Computed values

r2SCAN predicts that the fcc Cu(111) / 3 atomic planes of Ta-terminated rock-salt TaN(111) / hcp Ru(0001) junction (bottom layer first, near-coincidence cell with 13, 9 and 12 surface unit cells, strain no more than 1.4%, twist angles between neighbouring crystals' close-packed directions θ$_1$ = 14°, θ$_2$ = 30°) (remark: this method missed its lab check; an idealized interface) has a work of adhesion of the interface between the lower Cu and the TaN layer of 4.04 J/m² and a work of adhesion per unit area of the upper Ru to the TaN of 5.75 J/m².

CCSD(T)//ωB97X-D3(BJ) predicts that the gas-phase ion-pair formation e⁻ + VCp → V⁺ + Cp⁻ + e⁻ (remark: not checked against measurements) has a thermochemical threshold at 0 K of 8.77 eV.

r2SCAN on r2SCAN+rVV10 geometries gives 2H-MoSe$_2$ (P63/mmc) substitutionally doped with tantalum to 5.0×10²⁰ cm⁻³ (3.12% of the molybdenum sites) (layered bulk, neutral dopants in a periodic supercell, undoped r2SCAN+rVV10 lattice parameters, without SOC) (remark: not checked against measurements) a ratio of doped to pristine band group velocity at the Fermi level, with supercell folding corrected for of 0.96, a Bloch spectral weight of the unfolded band at the Fermi level E$_F$ of 77 %, a Ta contribution to the band at the Fermi level of 5.1 % and a percentage contribution of the replaced atom to the undoped band at the Fermi level of 2.2 %.

r2SCAN-D4//ωB97X-D3(BJ) predicts that the reactant complex of the gas-phase abstraction Ir(MeCp)(chd) + OH → Ir(cyclo[C(CH2)CHCHCHCH])(chd) + H2O (doublet; chd: 1,3-cyclohexadiene) (remark: not checked against measurements) has an enthalpy relative to the separated reactants at 298 K of -92.2 kJ/mol.

a collision-limit estimate on CCSD(T)//PBE0-D3(BJ) gives the gas-phase reaction Ca(NH2)2 → Ca(NH2) + NH2 (remark: not checked against measurements) a log10(k∞,max/s⁻¹) at 200 °C of -18.3, a log10(k∞,max/s⁻¹) at 300 °C of -12.2 and a log10(k∞,max/s⁻¹) at 400 °C of -7.9.

binary-encounter-Bethe (BEB) theory on Hartree-Fock orbitals with an ωB97M-V threshold gives gaseous InBr2 (name: indium dibromide) (remark: not checked against measurements) an electron-impact total ionization cross section (TICS) at 70 eV of 11.8 Å², an electron-impact total ionization cross section (TICS) at 100 eV of 11.1 Å², an electron-impact total ionization cross section (TICS) at 200 eV of 8.59 Å², an electron-impact total ionization cross section (TICS) at 500 eV of 5.01 Å² and an electron-impact total ionization cross section (TICS) at 1000 eV of 3.05 Å².

RPBE gives nitrogen solute at the Σ5 (210)[001] coincidence-site-lattice symmetric tilt boundary in bcc tungsten (1 solute atom per 0.90 nm²) (remark: the same calculation in r2SCAN missed its lab check) a lowest segregation energy, referenced to an interstitial site in bulk W (negative values favour segregation) of -2.76 eV.

r2SCAN+rVV10 gives In,Ta-codoped polar orthorhombic Hf$_{0.5}$Zr$_{0.5}$O$_2$ (Pca2₁) with 3.12% In and 3.12% Ta on the cation sites (fully relaxed Hf$_{15}$Zr$_{15}$InTaO$_{64}$ supercell, one special quasi-random structure) a unit-cell volume per cation site of 33.47 Å³ and a mean polar displacement of the anions from their fluorite sites of 0.286 angstrom.

rev-vdW-DF2 predicts that the reaction 2 Ru(CO)5(g) + Si3H8(g) → Ru2Si3(s) + 10 CO(g) + 4 H2(g) (remark: this method missed its lab check, putting depositions too far uphill) has a ΔE$_{el}$ for the reaction of 3.07 eV, a reaction free energy ΔG(T = 200 °C, p$_i$ = 1 bar for each gas) of -4.20 eV, a reaction free energy ΔG(T = 300 °C, p$_i$ = 1 bar for each gas) of -5.57 eV and a reaction free energy ΔG(T = 400 °C, p$_i$ = 1 bar for each gas) of -6.93 eV.

ωB97M-V//ωB97X-D3(BJ) predicts that the gas-phase dissociative ionization e⁻ + PMe2(NHtBu) → PMe2⁺ + NHtBu + 2 e⁻ (remark: not checked against measurements) has a thermochemical threshold at 0 K of 11.05 eV.

r2SCAN-D4/SMD//B3LYP-D4 predicts that the aqueous cleavage of the Si-O bond of Si(CH3)2-O in the ring Si(CH3)2O(SiH2O)2 (a cluster model of a low-k organosilicate) by OH⁻ (3 extra explicit H2O, [etchant] = 1 M, associative pathway) (remark: this method missed its lab check; the change with temperature is unreliable) has a log10 of the pseudo-first-order Eyring rate constant per bond in s⁻¹ at 80 °C and 1 mol/L etchant of 3.0.

r2SCAN predicts that polar orthorhombic HfO$_2$ (No. 29) with Sr on 6.25% of cation sites, filling adjacent cation planes perpendicular to the b axis one after another, and compensating vacancies on 3.12% of O sites (Hf$_{30}$Sr$_2$O$_{62}$ supercell, zero stress) has a mean static k value at fixed strain of 22.4, a static relative permittivity ε$_r$ along the long axis a at constant strain of 20.8, a low-frequency dielectric constant along [010], clamped cell of 22.7 and a clamped static relative permittivity along the polar axis c of 23.6.

CCSD(T)//ωB97X-D3(BJ) gives dissociative electron attachment to gas-phase Mo(OH)$_2$ forming OH⁻ and Mo(OH) (remark: not checked against measurements) a thermochemical threshold at 0 K of 2.55 eV.

r2SCAN ΔSCF predicts that an In atom (with a share of the trapped electrons; neighbours O at 2.09, 2.29, 2.37 and 2.52 Å; nearest metal Zn at 2.97 Å; 1.81 Å from the defect) at an O vacancy (charge 0; the missing O was bonded to 2 In, 1 Ga and 1 Zn; nearest metals Zn at 1.8 Å, In at 1.8 Å, Ga at 2.3 Å, In at 2.6 Å and Zn at 3.3 Å) in amorphous InGaZnO_x (In/Ga/Zn molar ratio 1/3/6) (remark: not checked against measurements; a learned potential made the glass; it may ionize in a larger cell) has a core-electron binding energy shift ΔCEBE of In 3d from the In mean in the defect-free film of -0.73 eV.

r2SCAN+rVV10 gives COS adsorbed on the clean Ru(0001) surface (adsorbed without dissociation, 0.99/nm²) (remark: at best metastable, as a reacted form is lower in r2SCAN+rVV10) an adsorption-induced deformation energy of the surface of 0.06 eV, an adsorbate distortion energy of 0.03 eV, an adsorbate-surface interaction energy E$_{int}$ at the adsorbed geometry of -0.87 eV, a nonlocal dispersion contribution to the adsorption energy of -0.29 eV, a ΔZPE of adsorption of 0.00 eV and a highest harmonic wavenumber of the adsorbate of 2058 cm^-1.

transition-state theory on RPBE//r2SCAN+rVV10 gives the etch step (*Si)2SiF2 + HF(g) → (*Si)SiF3 + *SiH (HF breaking the Si-Si back bond; once the site has reacted with 1 HF) on Si$_{0.5}$Ge$_{0.5}$(100)-(2×1):H (one H per dimer atom) (initial coordination shell of Si: two F at 1.60 and 1.61 Å, two Si at 2.34 and 2.35 Å, rupture of the 2.35 Å bond, supercell area 1.22 nm²) (remark: r2SCAN+rVV10 missed its lab check on barriers; a lower path may exist; one random arrangement of the alloy) a log10 of the forward rate per vacant site (s⁻¹) from the gas at a reactant partial pressure of 1 Torr and 25 °C of -22.9, a log10 of the forward rate per vacant site (s⁻¹) from the gas at a reactant partial pressure of 1 Torr and 250 °C of -11.8 and a log10 of the forward rate per vacant site (s⁻¹) from the gas at a reactant partial pressure of 1 Torr and 600 °C of -5.7.